Computed values

Formula, Space group, System, Theory, Remark, Formation enthalpy [eV]
hexagonal ordered W₀.₅Mo₀.₅SeTe, "P6̄m2, no. 187", "neutral Mo-site vacancy (V_Mo), under -0.75% of biaxial strain in the (0001) plane (on the ordered crystal's own axes), 24-atom cell, from the pure elements", r2SCAN+rVV10, doubtful: it includes the strain energy of another functional's geometry, 5.47
defect chalcopyrite CdIn₂Te₄, -, "neutral In on the Cd site (In_Cd), 35-atom cell, from the pure elements", PBE+D3(BJ), doubtful, 0.61